{"compound": "P3 Ru1(010)", "space_group": "P-1", "system": "terminated by P over P and Ru and, on the other side, terminated by P over RuP", "method": "r2SCAN", "mean surface energy [J/m²]": 1.74, "mean tensile surface stress averaged over directions [N/m]": 0.3}